DFT results

the study of doping limits (r²SCAN, against HSE06's band edges) run on Sn4ZrGaInO13 (space group C2/m, No. 12) finished: p-type doping limit above the valence-band top = 2.46 eV, n-type doping limit below the conduction-band bottom = -0.42 eV
r²SCAN+rVV10 run on InTa2Na (space group P4/nmm, No. 129) finished: density = 9.40 g/cm³, energy above competing phases = 168 meV/atom, cohesive energy = 5.07 eV/atom, states at Fermi level = 0.73 per eV per atom
r²SCAN+rVV10 run on CdCu2SiS4 (space group Pc, No. 7) finished: net moment = 0.0 μB per atom
r²SCAN run on TiTc2N4 (space group Pnnm) (remark: the magnetic order is undecided) finished: net moment = 0.0 μB per atom
r²SCAN run on Al2CrC2(210) surface (space group C2, No. 5) finished: work function = 4.1 eV
r²SCAN run on Li3YN2 (space group P-3m1) finished: volume = 10 Å³ per atom
r²SCAN+rVV10 run on ordered V2W2.5Mo1.5O17 (space group P1, No. 1) finished: energy of formation = -2.3 eV per atom
r²SCAN run on NaLaO5S (space group P21/c, No. 14) finished: density = 4.30 g/cm³, energy above competing phases = 40 meV/atom, cohesive energy = 5.26 eV/atom
r²SCAN+rVV10 run on CrGaS3(0001) surface (space group P31c, No. 159) (remark: may be polar) finished: surface energy = 0.3 J/m²
HSE run on ScCsF4 (space group P-62m, No. 189) finished: calculated band gap = 8.9 eV
r²SCAN+rVV10 run on Sc2MgTe4 (space group P-3m1, No. 164) finished: net moment = 0.0 μB per atom
r²SCAN run on Mo2ScN3 (space group R32, No. 155) finished: calculated band gap = 0.0 eV